Relaxed structures from a DFT study of a free-standing 0.61 nm diameter [0001] nanowire of Cu2Al3 (P-3m1); 10 atoms per repeat

They can include metastable forms, forms that only their symmetry keeps from distorting, and reference structures, such as a clean host or a free molecule. Many lattices were held, and may come from another functional.

A wire (6 Al and 4 Cu atoms), relaxed in PBEsol:
10
Lattice="4.9895 0 0 0 16 0 0 -8 13.8564" pbc="T F F"
Al 4.941 4.171 4.838
Al 1.887 5.996 5.43
Cu 4.345 6.225 5.733
Cu 4.03 2.275 5.929
Al 1.608 2.445 6.225
Al 3.319 4.487 7.117
Cu 0.823 4.695 7.306
Al 4.61 2.135 8.24
Al 1.954 3.427 9.127
Cu 4.407 4.145 9.338

A wire (6 Al and 4 Cu atoms), relaxed in PBEsol:
10
Lattice="4.9895 0 0 0 16 0 0 -8 13.8564" pbc="T F F"
Al 4.745 4.19 4.744
Al 1.924 5.771 5.364
Cu 4.376 6.203 5.785
Cu 4.011 2.274 5.931
Al 1.597 2.553 6.092
Al 3.323 4.483 7.207
Cu 0.814 4.683 7.323
Al 4.745 2.202 8.184
Al 1.924 3.53 9.244
Cu 4.377 4.11 9.408

A wire (6 Al and 4 Cu atoms), relaxed in r2SCAN:
10
Lattice="4.9895 0 0 0 16 0 0 -8 13.8564" pbc="T F F"
Al 4.983 4.163 4.864
Al 1.869 6.018 5.458
Cu 4.323 6.227 5.715
Cu 4.036 2.263 5.924
Al 1.615 2.421 6.243
Al 3.311 4.475 7.089
Cu 0.818 4.689 7.307
Al 4.61 2.166 8.229
Al 1.964 3.421 9.11
Cu 4.398 4.158 9.343
